[r2SCAN+rVV10] TiV3Al2C2 (P3m1), neutral Al-on-Ti antisite, 32-atom cell: DOS within ~0.4 eV of EF = 0.468 states/eV per atom
[DFT (PBE)] Li3Ag (P63/mmc, #194): DOS within ~0.4 eV of EF = 0.350 states/eV per atom
[r2SCAN+D3(BJ)-ATM] NbWMo (P3m1, #156), W_{Nb}^{0}, cell size N_atoms = 27: DOS within ~0.4 eV of EF = 0.444 states/eV per atom
[DFT (PBE)] NbMoCN (P63mc, #186), B_{C}, 1-in-8 replacement: DOS within ~0.4 eV of EF = 0.310 states/eV per atom
[DFT (PBE)] Ta5NbN3 (Cm), O substituting for N (site 2 of 2), 1 in 9: DOS within ~0.4 eV of EF = 0.417 states/eV per atom
[DFT-LDA] TiCoSi (P31m, #157), V_{Si}^{0} (next to 3 Co and 6 Ti), cell size N_atoms = 27: DOS within ~0.4 eV of EF = 0.688 states/eV per atom
[DFT (PBEsol)] NbSi3C4 (P3m1), P substituting for C (site 2 of 4), 1 in 16: DOS within ~0.4 eV of EF = 0.296 states/eV per atom
[r2SCAN+rVV10] Co4NiSi10 (P-1, #2), Ir_{Co} (site 2 of 2), 1-in-8 replacement: DOS within ~0.4 eV of EF = 0.270 states/eV per atom